First-principles data

ZrNbO4 in Cmmm by r²SCAN → formation energy from the elements -3.2 eV atom⁻¹
Cu₂Co(AsO₄)₂ in P1̄ by r²SCAN+U → Vzz(Cu) 18.3 ×10²¹ V/m², η of the EFG at Cu 0.89, Cu quadrupolar coupling magnitude 97.1 MHz, Cu NQR frequency ν_NQR (highest line) 54.6 MHz, Vzz(Co) 7.64 ×10²¹ V/m², η of the EFG at Co 0.69